PtCu4 (I4/m), (121) surface, ending in PtCu4 over PtCu4; r²SCAN; E$_{surf}$: 1.54 J m-2